Computed values

At the SCAN+rVV10 level, tetragonal Ba₄H₄ICl₃ (space group I4mm) shows an E_f of -1.79 eV atom⁻¹. According to MACE-MPA-0 (machine-learned potential), tetragonal Ni₂CaSi₂N (space group I4/mmm) has an E_f of -0.76 eV atom⁻¹. At the rVV10 level, H6S2IBr (space group R3m) shows an E_f of -0.29 eV atom⁻¹. At the SCAN level, cubic Sn₇InNi₄ (space group P4̄3m) shows an E_f of -0.20 eV atom⁻¹.